- monoclinic ZrO2 (space group #14), substitutional lanthanum on the zirconium site complexed with substitutional yttrium on the zirconium site, charge -1, spin 1/2, about C1 symmetry, nucleus: Zr with 7 O at 2.04 to 2.34 Å, 4.02 Å from the atom with the most spin: HSE (remark: this charge is never the stable one) quadrupole coupling eQVzz/h of ⁹¹Zr 30.1 MHz, field-gradient asymmetry η 0.52, net spin on the atom (in its Voronoi cell) 0.006 electrons, net s spin on the atom (in its PAW sphere) 0.001 electrons, net p spin on the atom (in its PAW sphere) 0.002 electrons, net d spin on the atom (in its PAW sphere) 0.002 electrons